Simulation summary

Ga₄P₂AsSb [R3m, rhombohedral] by MACE-MPA-0 (machine-learned potential) → formation energy from the elements -0.30 eV/atom
Al₄Tl₄P₄Sb₃As [P3m1, trigonal] by PBEsol+D3(BJ) (remark: doubtful: it includes the strain energy of another functional's geometry) → formation energy from the elements 0.08 eV/atom